{"compound": "amorphous Ga-Zn oxide (Ga:Zn = 1:1)", "system": "O atom (bonded to 2 Ga and 1 Zn; 3.09 Å from the defect) at an O vacancy (charge 0; the missing O was bonded to 1 Ga and 3 Zn; nearest metals Zn at 1.5 Å, Ga at 1.7 Å, Zn at 1.8 Å, Zn at 2.5 Å and Ga at 3.3 Å)", "method": "DFT-r2SCAN", "remark": "such values missed their lab check; a learned potential made the glass", "nuclear quadrupole coupling constant C_Q of ¹⁷O [MHz]": -4.32, "EFG asymmetry parameter η": 0.62}
{"compound": "InGaZnO₄ (amorphous)", "system": "Zn atom (neighbours O at 1.86 and 1.92 Å; nearest metal Ga at 2.70 Å; 1.83 Å from the defect) with the most spin in its sphere at an O vacancy (charge +1; the missing O was bonded to 1 Ga and 2 Zn; nearest metals Zn at 1.8 Å, Ga at 1.8 Å, Zn at 2.3 Å, Zn at 2.6 Å and Zn at 3.2 Å)", "method": "LAK on r2SCAN geometries", "remark": "not checked against measurements; a learned potential made the glass; it may ionize in a larger cell; the isotropic part lacks core polarization; this form is never the stable one in HSE06", "⁶⁷Zn Fermi contact coupling constant [MHz]": 332, "smallest-magnitude principal value of the ⁶⁷Zn hyperfine tensor [MHz]": 320, "⁶⁷Zn hyperfine tensor eigenvalue of second-largest magnitude [MHz]": 325, "⁶⁷Zn HFC tensor principal value of greatest magnitude [MHz]": 351}
{"compound": "pristine TiN(100)", "system": "C atom (in C9H24HfN3; bonded to 3 H and N; one of 3 alike) of the adsorbed product of the step Hf(NEtMe)4 → Hf(NEtMe)3* + NEtMe*, coverage 0.86 per nm²", "method": "PBEsol ΔSCF on r2SCAN+rVV10 geometries", "remark": "its lab check passed, but had no case like this; the product may have lower forms; the hole is probably overscreened in this small cell", "C 1s binding energy (referenced to the Fermi level, calibrated to one measured line) [eV]": 286.51}
{"compound": "OH-covered monoclinic HfO₂(1̄11) (2.3 terminal OH nm⁻², 2.3 bridging OH nm⁻²)", "system": "band of the antisymmetric C-F stretch of CF bonded to C and two F (mixed with the skeletal bend at C bonded to C and three F; the lower in wavenumber of 2 such; one mode per cell) at the reacting site after the step OH* + CF3COOH → O2CCF3* + H2O, 1.3 nm² cell", "method": "DFT-PBEsol", "remark": "such values missed their lab check in r2SCAN+rVV10; the product may have lower forms", "harmonic wavenumber [cm⁻¹]": 1111}
{"compound": "amorphous In-Ga-Zn oxide (In:Ga:Zn = 10:1:1)", "system": "O atom (of a hydroxyl; neighbours In at 2.12 Å (which has 6 O), In at 2.12 Å (5 O); H at 0.992 Å; 0.99 Å from the defect) at interstitial H (charge -1; as a hydroxyl; nearest metals In at 2.6 Å, In at 2.6 Å, In at 2.6 Å, In at 2.7 Å and In at 3.4 Å)", "method": "HSE06 ΔSCF on r2SCAN geometries", "remark": "a learned potential made the glass; it may ionize in a larger cell; metals trap two of the electrons, and in HSE06 such forms are almost never as stable as charge +1; without the cell's charged background, about 0.2 eV higher per unit of positive charge", "O 1s core-level binding energy shift relative to the O average in the defect-free film [eV]": 1.08}
{"compound": "amorphous Si₄₀O₇₀ cell representing SiOₓ at x = 1.75", "system": "one H2 molecule, at one cell's lowest site, centred 3.14 Å from the nearest atom of the undisturbed glass, closest contact H to O 2.94 Å", "method": "rev-vdW-DF2 on r2SCAN+rVV10 geometries", "remark": "not checked against measurements; the glass is a bond-switching model", "solution energy (relative to the free gas, negative if bound) [eV]": -0.15}
{"compound": "tetragonal-phase (P4mm) KNbO₃(001) with VO₂-terminated SrVO₃(001) top and bottom contacts shorted together", "system": "17 cation planes thick, ending in KO, cubic perovskite SrVO3 strained to fit the film, abrupt single-domain model", "method": "RPBE on r2SCAN+rVV10 geometries", "remark": "the same calculation in r2SCAN+rVV10 missed its lab check; sensitive to the k-mesh; sensitive to spin; carriers spilled into the film in r2SCAN+rVV10, so barriers and fields reflect a pinned band edge, not the interface; includes any change in the interface's bonding", "electron barrier with polarization pointing away from the electrode minus that with it pointing toward the electrode [eV]": 0.19}
{"compound": "diamond (C)", "system": "substitutional Al impurity, in its lowest form at each charge", "method": "DFT-r2SCAN", "minimum principal component of the elastic dipole tensor for q = 0 (positive = expansive) [eV]": 23.7, "P2 (q = 0), elastic dipole tensor eigenvalue with P1 ≤ P2 ≤ P3 (positive for expansion) [eV]": 31.5, "elastic dipole tensor, max. principal value (q = 0, > 0 for expansion) [eV]": 31.5}
{"compound": "gas-phase dissociative electron attachment e⁻ + InMe(PH3) → InMe⁻ + PH3", "method": "CCSD(T)//ωB97X-D3(BJ)", "remark": "not checked against measurements", "minimum energy thermochemically required for the reaction at 0 K [eV]": -0.03}
{"compound": "rutile SnO2", "space_group": "P42/mnm", "system": "Cu on Sn's site", "method": "r2SCAN with HSE06 band edges", "remark": "such peaks were too low in GaN; this method missed its lab check on levels", "luminescence band maximum for radiative capture of an electron by the defect with charge 0 [eV]": 1.23}
{"compound": "Hf₀.₅Zr₀.₅O₂:Gd (12.5 cat%) in the monoclinic P21/c phase with compensating V_O on 3.12% of sites", "system": "clamped to the polar phase's (001) plane at 0% biaxial strain, in its own lowest orientation, one quasi-random Hf14Zr14Gd4O62 cell", "method": "r2SCAN+rVV10", "remark": "not checked against measurements", "short lattice constant of the pseudocubic cell [Å]": 5.087, "bpc (apc ≤ bpc ≤ cpc) [Å]": 5.267, "largest of the three pseudocubic cell lengths [Å]": 5.315}
{"compound": "aqueous conversion of [RuO2(H2O)4]²⁺ (octahedral, triplet) to [RuO2(H2O)4]²⁺ (octahedral, singlet)", "method": "PBE0-D3(BJ)/SMD//B3LYP-D4 with no outer waters", "remark": "not checked against measurements", "Gibbs energy change under standard-state conditions at 25 °C [kJ/mol]": 26.3}
{"compound": "freestanding MoS₂ monolayer with adsorbed O₂", "system": "coverage 0.72 per nm², intact", "method": "RPBE-D3//r2SCAN+rVV10", "remark": "not checked against measurements", "adsorption energy (negative if bound) [eV]": -0.09}
{"compound": "amorphous In-Ga mixed oxide with a molar In-to-Ga ratio of 1:5", "system": "O atom (bonded to 3 Ga; 2.90 Å from the defect) at interstitial H (charge -1; as H on metal; nearest metals Ga at 1.7 Å, Ga at 1.8 Å, Ga at 2.3 Å, Ga at 2.8 Å and In at 3.3 Å)", "method": "HSE06 on r2SCAN geometries", "remark": "such values missed their lab check; a learned potential made the glass; usually not the lowest form at this charge", "nuclear quadrupole coupling constant C_Q of ¹⁷O [MHz]": 4.88}
{"compound": "Co(CO)_ad on the mixed Co–Si termination of CoSi(100) already covered by Si adatoms at an areal density of 12.8 nm⁻²", "system": "1.17 nm² cell", "method": "RPBE//rev-vdW-DF2", "remark": "the same calculation in rev-vdW-DF2 missed its lab check on clean surfaces", "formation energy relative to Co(s), CH₄(g), H₂O(g) and H₂(g) [eV]": 1.09, "change in E_ads with respect to the pristine surface (positive = less strongly bound) [eV]": -0.87}
{"compound": "perovskite-type BaZrO₃ in which calcium replaces 1 of the barium atoms in 8 formula units", "system": "stress-free, space group Pm, pseudocubic axes a ≤ b ≤ c, single domain at 0 K and fixed strain", "method": "DFT (LDA)", "remark": "not checked against measurements; the cell is polar, so this may be a frozen ferroelectric's response", "dielectric constant along a between fields of ±1 MV/cm": 45.0, "induced dipole moment per unit volume along a at 1 MV/cm [μC/cm2]": 3.90, "dielectric energy density under a field of 1 MV/cm applied along a [J/cm³]": 1.95}
{"compound": "an adatom of O on free-standing monolayer SnSe (puckered)", "method": "dielectric-dependent range-separated hybrid r2SCAN", "remark": "the same atoms are lower as another defect; a charge between them is left out, and may be lower; an unsure charge correction; such values missed their lab check", "charge-state transition level (0/2+) referenced to the VBM [eV]": 0.12, "charge-state transition level (0/2+) under the CBM [eV]": 2.07, "absolute (+2/0) transition level (vacuum level = 0) [eV]": -4.96}
{"compound": "amorphous In-Zn mixed oxide with a molar In-to-Zn ratio of 1:2", "system": "O atom (bonded to 2 In and 2 Zn; 3.05 Å from the defect) at an O vacancy holding one H (charge +1; as H on metal; the missing O was bonded to 2 In and 2 Zn; nearest metals Zn at 1.9 Å, In at 2.1 Å, In at 2.3 Å, Zn at 2.9 Å and Zn at 3.5 Å)", "method": "DFT-r2SCAN", "remark": "not checked against measurements; a learned potential made the glass; without the cell's charged background, about 0.2 eV higher per unit of positive charge; with the core hole its sign may differ", "O 1s binding energy shift in the initial-state approximation, relative to the O mean in the pristine film [eV]": 0.33, "initial-state O 1s core-level shift (CLS) from the same atom's binding energy in the pristine structure [eV]": 0.26}
{"compound": "first intermediate in the aqueous cleavage of the Hf-O bond of Hf(OH)3-OTi(OH)3 (a cluster model of doped or mixed HfO2) by F⁻", "system": "3 further explicit waters, etchant at 1 mol/L, a path on which the metal first binds the new group; at this point: with the bond whole and a new group other than water on the metal", "method": "B3LYP-D4/C-PCM", "Hf-O bond distance (bond to the leaving group) [Å]": 2.089, "new Hf–F bond length [Å]": 2.024, "entering group–reaction centre–leaving group bond angle [degrees]": 174}
{"compound": "the gas-phase reaction HfBr4 + HF → HfFBr3 + HBr", "method": "transition-state theory on PBE0-D3(BJ)", "remark": "not checked against measurements; the barrier from the reactants' complex may be much higher", "log10(k_obs/s⁻¹) under pseudo-first-order conditions, 100 Pa co-reactant, 200 °C": 3.0, "log10(k_obs/s⁻¹) under pseudo-first-order conditions, 100 Pa co-reactant, 300 °C": 3.1, "log10(k_obs/s⁻¹) under pseudo-first-order conditions, 100 Pa co-reactant, 400 °C": 3.2}
{"compound": "aqueous-phase reaction between HF and SiH₂(OH)(SnH₃) forming SiH₂F(OH) and SnH₄", "system": "undissociated molecules at 1 mol/L in pure water, no explicit solvent", "method": "DLPNO-CCSD(T)/CBS//B3LYP-D4 plus ωB97M-V/SMD solvation", "remark": "checked against only a few measurements; the continuum hydrates HF too weakly", "reaction Gibbs energy ΔrG at 25 °C [kJ/mol]": -126.3}
{"compound": "H₂O* dissociation to OH* and H* on NiSi(010) with mixed Ni/Si termination (indexed with b < a < c)", "method": "optB88-vdW//rev-vdW-DF2", "remark": "not checked against measurements", "reaction energy E_rxn, non-interacting separate adsorbates [eV]": -1.13}
{"compound": "diamond cubic Si", "space_group": "Fd-3m", "system": "In on Si's site next to In on Si's site, charge -1, spin 1/2, about D3d symmetry, nucleus: In with 3 Si at 2.51 Å and 1 In at 2.78 Å, part of the defect and with the most spin, mean of 2 alike", "method": "DD-PBE0 on HSE06 geometries", "remark": "the isotropic part lacks core polarization", "¹¹⁵In isotropic hyperfine constant [MHz]": 41.1, "anisotropic ¹¹⁵In hyperfine interaction constant b (A∥ = a + 2b) [MHz]": 128}
{"compound": "zinc blende GaAs", "system": "pair made of an As-site vacancy and an interstitial H atom, charge -1, spin 1/2, about C1 symmetry, nucleus: As with 4 Ga at 2.44 to 2.48 Å, 2.48 Å from the atom with the most spin", "method": "PBEsol on HSE06 geometries", "remark": "this charge is never the stable one; the isotropic part lacks core polarization; in a test radical the isotropic part was over 25% off the all-electron value", "A_iso(⁷⁵As) [MHz]": 124, "b(⁷⁵As) (anisotropic hf term, A∥ = a + 2b) [MHz]": 14.4}